Formula & Space group & System & Theory & Remark & net magnetic moment of the simulation cell (spin only) [μB] & Largest local spin magnetic moment μ$_{spin}$ [μB] \\
\hline
TaTiVO$_6$ & No. 102 & Ti$_{V}^{0}$ defect, supercell of 36 atoms & r2SCAN meta-GGA & - & 7 & 1.771 \\
ZrTl$_4$S$_4$ & No. 12 & Ca$_{Tl}$ defect (4-fold site), 1 out of 12 & optPBE-vdW & doubtful & 0.377 & 0.077 \\
AgKO$_2$ & No. 47 & V$_{K}^{0}$ defect, supercell of 32 atoms & AM05 & doubtful & 0.223 & 0.010 \\
CuCoNiO4 & Imma & neutral Cu vacancy, 28-atom cell & r2SCAN+rVV10 & - & 1 & 0.583 \\